Simulation summary

a free-standing (011) film of 16 cation layers cut from polar orthorhombic (Pca21) ZrO2, polar axis c, bare, faces named by its polarization as cut | r2SCAN+rVV10 (remark: not checked against measurements; the film left that phase as it relaxed, and what it became depends on the search) | avg. O bond length (O CN = 3, negative polar face): 2.16 Å | mean Bader charge qB of oxygen with 3 cation neighbours at the negatively polarised face: -1.32 e
isolated slab with 8 metal-atom layers built from bulk ferroelectric Pca21 Hf0.5Zr0.5O2 in the (101) orientation, polar axis c, Hf and Zr in alternate planes, with 3 × (O replaced by 2 F) on each face per 37 Å² cell | r2SCAN+rVV10 (remark: not checked against measurements) | average metal–oxygen bond distance for O bonded to 3 cations at the positively poled surface: 2.10 Å | average net atomic charge (Bader) of oxygen with 3 cation neighbors at the polarization's positive face: -1.28 e
isolated slab with 6 metal-atom layers built from bulk ferroelectric Pca21 HfO2 in the (001) orientation, polar axis c, with 2 × (O added as a peroxide) on each face per 26 Å² cell, faces named by its polarization as cut | r2SCAN+rVV10 (remark: not checked against measurements; the film left that phase as it relaxed, and what it became depends on the search) | average metal–oxygen bond distance for O bonded to 3 cations at the positively poled surface: 2.04 Å | average net atomic charge (Bader) of oxygen with 3 cation neighbors at the polarization's positive face: -1.27 e | average metal–oxygen bond distance for O bonded to 4 cations at the positively poled surface: 2.23 Å | average net atomic charge (Bader) of oxygen with 4 cation neighbors at the polarization's positive face: -1.36 e | mean bond length of peroxide O bound to 1 cation (at the polarization's positive face): 2.01 Å | mean Bader charge of peroxide O bound to 1 cation (at the polarization's positive face): -0.52 e